DFT results

ZrSiO4 in I41/amd, Re on Si's site
functional: HSE06 hybrid DFT
nearest-neighbour distance d_NN of Re (neighbour: O), charge 0: 1.86 Å
displacement of Re from the lattice site in charge state 0: 0.00 Å
nearest-neighbour distance d_NN of Re (neighbour: O), charge -1: 1.89 Å
displacement of Re from the lattice site in charge state -1: 0.00 Å
nearest-neighbour distance d_NN of Re (neighbour: O), charge -3: 1.84 Å
displacement of Re from the lattice site in charge state -3: 0.65 Å